First-principles data

At the HSE06 hybrid DFT level, rhombohedral molybdenum tribromide (R-3c, No. 167) (remark: not the ground state; doubtful: two programs disagree under PBEsol) shows a formation energy of -0.73 eV per atom. In experiments on MoBr3 (phase not stated), the formation enthalpy is -283.7 kJ/mol (298.15 K, equilibrium measurements). At the DFT (PBEsol) level, trigonal lithium aluminum telluride (P3m1, No. 156) shows a volume of 26.0 Å³ per atom.